Computed values

| Crystal | Symmetry | System | Theory | Result |
|---|---|---|---|---|
| SrCaOTe | P4/nmm | - | r2SCAN | energy above hull 97 meV/atom; cohesive energy 4.78 eV/atom; density 4.50 g/cm³; formation energy with spin-orbit coupling -2.529 eV/atom |
| Mg5Ag | Cm | - | r2SCAN | mean Bader charge (Ag) -3.25 e |
| V-Ni-Rh compound VNi2Rh6 | C2/m | - | r2SCAN | magnetisation 0.20 T; spin polarisation at Fermi level -11 % |
| Eu2MgNpO6 | C2/m | 151Eu Mössbauer spectrum | r2SCAN | isomer shift against EuF3 (Eu) -6.5 mm/s |
| Y4Se2S | R-3m | - | HSE06 | calculated band gap 0.00 eV |
| potassium gold selenide KAuSe | Cmcm | - | r²SCAN+rVV10 | nearest neighbours (Au–Se) 2.44 Å; nearest neighbours (K–Se) 3.28 Å |
| C14H12Cl2N2O2Os | C2/c | - | r²SCAN+rVV10 | hole mass (at 15° from [10−1]) 35 m_e; hole mass (at 24° from [101]) 48 m_e |
| strontium magnesium silicide SrMgSi | P4/nmm | - | r2SCAN | formation energy -0.48 eV/atom |